Q: What does PET-OMat-S (machine-learned potential) give for In3AlSbAs3 (No. 8)?
A: The elastic Debye temperature is 241.4 K.

Task: estimate the DFT-PBEsol result for HfSiC2 (No. 186).
Answer: elastic Debye temperature 390.3 K

Task: estimate the optPBE-vdW result for NbVAu2 (No. 123).
Answer: elastic Debye temperature 260.3 K

Q: What does DFT-PBEsol give for Na2InSbBr6 (No. 146)?
A: The elastic Debye temperature is 118.9 K.

Q: What does rVV10 give for K4SSe (C2/m)?
A: The elastic Debye temperature is 169.0 K.

Task: estimate the DFT-PBEsol result for ordered Mg0.4Zn0.6O (No. 44).
Answer: elastic Debye temperature 444.9 K

Q: What does DFT-HSE06 give for Ni2Pt2Al (No. 12)?
A: The elastic Debye temperature is 295.1 K.

Q: What does optB88-vdW give for Pb3SrO4 (No. 65)?
A: The elastic Debye temperature is 292.9 K.

Q: What does DFT-PBEsol give for TeSeO6 (R32) (2 + 2 superlattice)?
A: The elastic Debye temperature is 642.3 K.

Q: What does DFT-PBEsol give for Cd2Zn5S7 (R3m)?
A: The elastic Debye temperature is 302.3 K.

Task: estimate the DFT-PBEsol result for RbNaSe (P4/nmm).
Answer: elastic Debye temperature 192.5 K

Q: What does MACE-MPA-0 (machine-learned potential) give for MgHf2O5 (No. 63)?
A: The elastic Debye temperature is 416.4 K.

Q: What does MACE-MPA-0 (machine-learned potential) give for ScLaO3 (C2/c)?
A: The elastic Debye temperature is 497.9 K.

Q: What does DFT-PBEsol give for Rb4BeP2 (No. 166)?
A: The elastic Debye temperature is 169.8 K.

Q: What does DFT-PBEsol give for Ge5SSe3Te (No. 160)?
A: The elastic Debye temperature is 280.3 K.

Task: estimate the DFT-PBEsol result for Ag2HgPbSTe3 (Cm).
Answer: elastic Debye temperature 132.7 K

Task: estimate the PET-OMat-S (machine-learned potential) result for CoNi3Cu8 (No. 164).
Answer: elastic Debye temperature 399.2 K

Task: estimate the DFT-PBEsol result for MgHfPd2 (No. 123).
Answer: elastic Debye temperature 250.9 K

Task: estimate the DFT-PBEsol result for PbSn3Te2Se2 (No. 65).
Answer: elastic Debye temperature 218.8 K

Q: What does PET-OMAD-S (machine-learned potential) give for PtCu3 (I4/mmm)?
A: The elastic Debye temperature is 291.8 K.

Task: estimate the DFT (LDA) result for ordered Ba0.25Ca0.75O (No. 123).
Answer: elastic Debye temperature 496.0 K

Q: What does optB88-vdW give for Li4HfS4 (No. 121)?
A: The elastic Debye temperature is 262.5 K.

Task: estimate the DFT-PBEsol result for InAl4P3N2 (No. 160).
Answer: elastic Debye temperature 463.9 K

Task: estimate the vdW-DF-cx result for CsKH2I4 (No. 97).
Answer: elastic Debye temperature 91.69 K